| Formula | Case | Functional | Remark | Result |
|---|---|---|---|---|
| Mo_5 on clean RuO2(110) | lowest-energy non-flat-lying structure | DFT (PBEsol) | the slab's magnetism may be an artefact | shortest Mo-Mo distance within the cluster 2.60 Å; shortest distance to a surface O atom 1.89 Å; net Bader charge on the cluster 5.11 e; net Hirshfeld spin moment on the cluster 0.0 μB; adhesion energy against the free cluster frozen in this shape (positive if bound) 20.89 eV |
| 2-atom Mo nucleus on low-cristobalite SiO2(101) covered with 4.9 Si-CH3 moieties per nm² | lowest-energy non-flat-lying structure | r2SCAN+rVV10 | - | shortest Mo-Mo distance within the cluster 2.01 Å; shortest distance to a surface O atom 2.58 Å; net Bader charge on the cluster 0.11 e; net Hirshfeld spin moment on the cluster 0.2 μB; adhesion energy against the free cluster frozen in this shape (positive if bound) 0.49 eV |
| 5-atom molybdenum cluster on the (110) surface of molybdenum | most stable isomer lying flat on the surface | r2SCAN+rVV10 | - | shortest Mo-Mo distance within the cluster 2.47 Å; shortest distance to a surface Mo atom 2.40 Å; net Bader charge on the cluster -0.49 e; net Hirshfeld spin moment on the cluster 0.0 μB; adhesion energy against the free cluster frozen in this shape (positive if bound) 18.68 eV |
| cluster of 5 molybdenum atoms on adsorbate-free CoSi2(111) whose surface is a Si-Co-Si trilayer | lowest-energy non-flat-lying structure | r2SCAN+rVV10 | - | shortest Mo-Mo distance within the cluster 2.41 Å; shortest distance to a surface Si atom 2.43 Å; net Bader charge on the cluster 1.54 e; net Hirshfeld spin moment on the cluster 0.9 μB; adhesion energy against the free cluster frozen in this shape (positive if bound) 16.75 eV |
| Mo_4 on F-terminated TiN(111), F filling every site of the next N layer | lowest-energy non-flat-lying structure | r2SCAN+rVV10 | an idealized termination | shortest Mo-Mo distance within the cluster 2.17 Å; shortest distance to a surface F atom 2.20 Å; net Bader charge on the cluster 0.95 e; net Hirshfeld spin moment on the cluster 0.9 μB; adhesion energy against the free cluster frozen in this shape (positive if bound) 1.64 eV |
| supported Mo_6 cluster on surface-fluorinated α-Al2O3(0001) carrying 15.3 bridge-bonded F atoms/nm² | lowest-energy non-flat-lying structure | r2SCAN+rVV10 | - | shortest Mo-Mo distance within the cluster 2.15 Å; shortest distance to a surface F atom 2.53 Å; net Bader charge on the cluster 0.13 e; net Hirshfeld spin moment on the cluster 0.0 μB; adhesion energy against the free cluster frozen in this shape (positive if bound) 0.75 eV |
| adsorbed molybdenum cluster of 6 atoms on single-layer WS2 | lowest-energy non-flat-lying structure | r2SCAN+rVV10 | - | shortest Mo-Mo distance within the cluster 2.36 Å; shortest distance to a surface S atom 2.31 Å; net Bader charge on the cluster 1.53 e; net Hirshfeld spin moment on the cluster 0.0 μB; adhesion energy against the free cluster frozen in this shape (positive if bound) 5.67 eV |
| Mo_3 on clean TiC(100) | most stable isomer lying flat on the surface | r2SCAN+rVV10 | - | shortest Mo-Mo distance within the cluster 2.19 Å; shortest distance to a surface C atom 2.00 Å; net Bader charge on the cluster 1.09 e; net Hirshfeld spin moment on the cluster 0.0 μB; adhesion energy against the free cluster frozen in this shape (positive if bound) 8.22 eV |
| a 5-atom Mo cluster on bare RuAl(110) | lowest flat-lying form | DFT (PBEsol) | - | shortest Mo-Mo distance within the cluster 2.28 Å; shortest distance to a surface Ru atom 2.43 Å; net Bader charge on the cluster -0.08 e; net Hirshfeld spin moment on the cluster 0.0 μB; adhesion energy against the free cluster frozen in this shape (positive if bound) 16.81 eV |
| 5-atom Mo nucleus on an Al(111) substrate | most stable isomer lying flat on the surface | r2SCAN+rVV10 | - | shortest Mo-Mo distance within the cluster 2.27 Å; shortest distance to a surface Al atom 2.54 Å; net Hirshfeld spin moment on the cluster 0.4 μB; adhesion energy against the free cluster frozen in this shape (positive if bound) 11.31 eV |
| 3-atom Mo nucleus on a Cu(111) substrate | most stable isomer lying flat on the surface | r2SCAN+rVV10 | - | shortest Mo-Mo distance within the cluster 2.28 Å; shortest distance to a surface Cu atom 2.52 Å; net Bader charge on the cluster 0.82 e; net Hirshfeld spin moment on the cluster 0.0 μB; adhesion energy against the free cluster frozen in this shape (positive if bound) 7.67 eV |
| a 2-atom Mo cluster on Si(100)-(2×1), with one F on each dimer atom | lowest form found, including any reaction with the surface | r2SCAN+rVV10 | an atom lies within the surface; it reacts with the surface, and a lower structure may well be missing | shortest Mo-Mo distance within the cluster 2.34 Å; shortest distance to a surface F atom 1.86 Å; net Hirshfeld spin moment on the cluster 0.2 μB; adhesion energy against the free cluster frozen in this shape (positive if bound) 5.11 eV |